Computed values

Calculations on Y<sub>7</sub>Cu<sub>16</sub>O<sub>29</sub>(BO<sub>3</sub>) (P1, No. 1) with HSE06 yield a ρ<sub>calc</sub> of 5.92 g/cc and a decomposition energy (negative if stable) of 78 meV atom⁻¹.
Calculations on InMo<sub>3</sub>O<sub>6</sub> (P-1, No. 2) with r2SCAN yield an E<sub>form</sub> of -1.79 eV/atom.
With r2SCAN, we obtain for Sc<sub>4</sub>Pt<sub>3</sub>Sb<sub>4</sub> (P-4m2, No. 115) a net magnetic moment μ of 0.00 Bohr magnetons per atom.
With r2SCAN, we obtain for Pd<sub>9</sub>B (P-31m, No. 162) an E<sub>form</sub> of -0.13 eV/atom.
Calculations on ThCu<sub>2</sub>P<sub>2</sub> (P-3m1, No. 164) (elements: metals) with r2SCAN+rVV10 yield a minimum anti-site pair energy of 3.78 eV.
With r2SCAN+rVV10, we obtain for HfRuTe4 (Pnma) a theoretical band gap of 0.00 eV.
With r2SCAN, we obtain for Mg<sub>5</sub>InSb<sub>4</sub> (P2/m, No. 10) an E<sub>form</sub> of -0.39 eV/atom.
With HSE06, we obtain for Zr<sub>2</sub>GeO<sub>6</sub> (P2/c, No. 13) a theoretical smallest valence-to-conduction band separation at the same k-point of 5.58 eV.
With BEEF-vdW, we obtain for Na2Si3O7 (C2/c) (compare: mixture) an energy of formation ΔE<sub>f</sub> at the BEEF-vdW level of -2.495 eV/atom, a BEEF-vdW ensemble spread in E<sub>form</sub> of 0.230 eV/atom, an uncertainty in the energy above the competing-phase mixture of 39 meV atom⁻¹ and a share of ensemble functionals that energetically favor it over the mixture of competing phases of 0.00 %.
With r2SCAN, we obtain for Pb<sub>2</sub>Hf<sub>4</sub>O<sub>11</sub> (P-1, No. 2) an E<sub>form</sub> of -2.93 eV/atom.
Calculations on Ag<sub>4</sub>Mg<sub>8</sub>Ga<sub>3</sub>SbSe<sub>16</sub> (P-4m2, No. 115) with HSEsol yield a volume per atom of 25.7 A^3/atom.
Calculations on the (201) GePt3Sm surface (P4/nmm) with r2SCAN yield a work function of 4.39 eV.
With r2SCAN, we obtain for the Rb<sub>2</sub>GeW<sub>3</sub>O<sub>12</sub>(100) surface (P4<sub>3</sub>32, No. 212) a surface formation energy of 0.69 J/m^2.
Calculations on the chalcopyrite ZnGeAs<sub>2</sub>(100) surface with r2SCAN yield a surface formation energy of 0.80 J/m^2.
With r2SCAN+U, we obtain for Na2Ni7O14 (P-1) a volume per atom of 11.7 A^3/atom.
Calculations on Au<sub>2</sub>MoO<sub>4</sub> (P4/nbm, No. 125) with HSE06 yield a theoretical band gap of 1.77 eV.
Calculations on Cs<sub>2</sub>InRhTe<sub>2</sub>Se<sub>2</sub> (R-3m, No. 166) with r2SCAN yield a volume per atom of 30.9 A^3/atom.
Calculations on CdBe<sub>4</sub>Te<sub>5</sub> (Imm2, No. 44) with r2SCAN+rVV10 yield a ρ<sub>calc</sub> of 5.34 g/cc, a decomposition energy (negative if stable) of 31 meV atom⁻¹ and an E<sub>coh</sub> per atom of 3.38 eV/atom.
Calculations on TlAl<sub>7</sub>P<sub>8</sub>S<sub>32</sub> (P-4, No. 81) with HSE06+D3 yield a theoretical band gap of 2.91 eV.
With the study of a defect in HSE06 (on r2SCAN's structures), we obtain for substitutional fluorine on the oxygen site in Ga<sub>2</sub>SnO<sub>4</sub> (Ama2, No. 40) an acceptor transition level of the defect above the valence band maximum (HSE06) of 2.78 eV, a deepest defect energy level above the VBM or below the CBM, whichever is closer (DFT-HSE06) of 1.39 eV and a dopant donor level below the CBM (HSE06) of 1.39 eV.
With r2SCAN+U+rVV10, we obtain for Ti5Sn3F30 (P1) a net magnetic moment μ of 0.00 Bohr magnetons per atom.
With r2SCAN, we obtain for Co<sub>2</sub>RhIr (R3m, No. 160) a volume per atom of 12.6 A^3/atom.
With HSE06, we obtain for Dy<sub>15</sub>H<sub>4</sub>O<sub>15</sub>F<sub>11</sub> (Cm, No. 8) (remark: 4f levels left out) a theoretical band gap of 5.60 eV.
Calculations on CsK(SH)(SeH) (P2<sub>1</sub>/m, No. 11) with r2SCAN+rVV10 yield an E<sub>form</sub> of -0.87 eV/atom.
With r2SCAN, we obtain for the Hf<sub>2</sub>Ta<sub>4</sub>Rh<sub>5</sub>Ir<sub>2</sub>Sb<sub>7</sub>(031) surface (P1, No. 1) (remark: may be polar) a surface formation energy of 1.82 J/m^2.
With r2SCAN, we obtain for Ba2Cu5Si2 (C2/m) a volume per atom of 21.5 A^3/atom.
With HSE06, we obtain for RbAgIn<sub>2</sub>O<sub>4</sub> (P-3m1, No. 164) a theoretical smallest valence-to-conduction band separation at the same k-point of 2.91 eV and a theoretical energy gap including spin-orbit interaction of 1.99 eV.
With r2SCAN, we obtain for RbGa<sub>4</sub>O(OH)<sub>3</sub>F<sub>8</sub> (Cm, No. 8) a bulk modulus K of 67 GPa.
Calculations on interstitial Ag in Cd9Te7Se2 (F222) with r2SCAN+rVV10 (remark: may include the filling of a band) yield a binding energy (BE) of one additional Ag atom of -1.72 eV.
Calculations on La<sub>3</sub>PdGa (Cmmm, No. 65) with r2SCAN yield a volume per atom of 28.6 A^3/atom.
Calculations on Ag2MgHf3Se8 (R-3m) with HSE06 yield an E<sub>form</sub> of -1.21 eV/atom.
With r2SCAN+rVV10, we obtain for InGa<sub>2</sub>Hf<sub>3</sub>Se<sub>9</sub> (P-31m, No. 162) (element: Se) an E<sub>f</sub>(V_Se) at the surface of 4.06 eV.